Simulation summary

Compound; Space group; Case; Theory; Remark; Result
AgBSe2; Cc; at 4 GPa; DFT-LDA; -; volume per atom 18.2 Å3/atom
Ge5SiSn4; Imm2; -; r2SCAN meta-GGA; -; "lattice parameter a 4.236 angstrom; b-axis lattice constant 4.249 angstrom; c lattice constant 30.20 angstrom; density ρ 5.292 g cm⁻³; average distance from each atom to its closest neighbor 2.565 angstrom; minimum first-shell distance around Si 2.484 angstrom"
F6GaV; R-3; +1.5% biaxial strain in the (0001) plane; HSE06 hybrid DFT; without LO-TO splitting; top zone-centre optical mode 670 cm^-1
Ca6HfS8; Fm-3m; -; r2SCAN meta-GGA; -; "minimum optical phonon frequency ω_min at the Γ point (imaginary modes negative) 95.01 cm^-1; average lattice thermal conductivity at 300 K 5.636 W/m·K; average lattice thermal conductivity of the isotopically pure crystal at 300 K 5.740 W/m·K"